Computed values

vdW-DF2 predicts that cubic Li-Cu compound LiCu3 in Pm-3m (remark: doubtful) has a mean Fermi velocity of 8.023 10⁵ m/s.

GAM predicts that orthorhombic ZrTiGe2O8 in C222 has a calculated band gap of 2.68 eV.

SevenNet-0 (machine-learned potential) gives orthorhombic InAlAsSb in Pmm2 (pressure: 1 GPa) a volume of 29.1 Å³ per atom.

rVV10 predicts that triclinic H3S2 in P1 has a volume of 14.8 Å³ per atom.

r2SCAN gives tetragonal copper aluminum gallium sulfide Cu2AlGaS4 in I-4 a volume of 18.5 Å³ per atom.

r2SCAN predicts that scheelite-type LuVO4 in I41/a has a lowest optical phonon at the zone centre (negative if imaginary) of 113.8 cm⁻¹, a mean lattice thermal conductivity at 300 K of 6.285 W/(m K), a lattice thermal conductivity across the c axis at 300 K of 6.695 W/(m K), a lattice thermal conductivity along the c axis at 300 K of 5.465 W/(m K) and a mean lattice thermal conductivity at 300 K with a single isotope of each element of 6.288 W/(m K). When LuVO4 (zircon type, I41/amd) is measured, the thermal conductivity is 9.77 W/(m K) (along c) and the thermal conductivity is 7.96 W/(m K) (along a).

HSE06 gives CuAg3In2 in P2/m a calculated band gap of 0.00 eV.

r2SCAN+SOC gives rhombohedral Ga7NSb6 in R3m (remark: doubtful: it includes the strain energy of another functional's geometry) a formation energy of -0.05 eV per atom.

AM05 predicts that tetragonal YMn2GeSi in I4mm has a net magnetic moment of 0.71 μB per atom.

PBEsol gives cubic strontium palladium telluride SrPdTe in F-43m a volume of 26.1 Å³ per atom.

HSE06 predicts that SbOF in R-3m has a density of 5.394 g/cm³, a mean distance to the nearest neighbour of 2.125 Å, a lattice constant a of 3.992 Å and a mean distance from the Sb site to its 8 nearest neighbours of 2.482 Å.

r2SCAN+D3(BJ)-ATM predicts that rhombohedral barium strontium telluride BaSrTe2 in R-3m (uniaxial strain ε = +3% along [11-20]) has a static dielectric constant of 11.0.